Calculated properties

## HfO₂/Ge(001), Ge dangling bond (backed by three Ge) (charge -1; 0.2 Å into the Ge from the interface; nearest its centre are Ge at 0.0 Å, Ge at 2.5 Å and Ge at 2.5 Å) in a stack
PBEsol on HSE06 geometries results
remark: atoms' shifts narrowly missed their lab check; one small model of the interface
initial-state Ge 2p binding-energy shift caused by the defect (one atom 0.0 Å from the defect's centre): -0.72 eV
initial-state Ge 2p binding-energy shift caused by the defect (mean over 2 atoms 2.5 Å from the defect's centre): -0.35 eV
initial-state Ge 2p binding-energy shift caused by the defect (one atom 2.6 Å from the defect's centre): -0.40 eV
initial-state O 1s binding-energy shift caused by the defect (one atom 3.7 Å from the defect's centre, the lower in value of 2 sorts there): -0.26 eV
initial-state O 1s binding-energy shift caused by the defect (one atom 3.7 Å from the defect's centre, the higher in value of 2 sorts there): -0.19 eV
initial-state Ge 2p binding-energy shift caused by the defect (one atom 3.7 Å from the defect's centre): -0.24 eV